Simulation summary

Q: What does DFT (r2SCAN) give for Cu5As2 [Ibam]?
A: The formation energy is 0.05 eV per atom.